{"formula": "interstitial H in amorphous InGaZnO4 of low density (5.24 g/cm³)", "case": "168-atom sample no. 5, Fermi level at the conduction band minimum, against ½H2", "xc": "HISS", "remark": "a learned potential made the glass; the activation energy is too high, to judge by measurements", "E_f + E_m (lowest formation energy, long-range migration barrier), q = +1 [eV]": 0.84}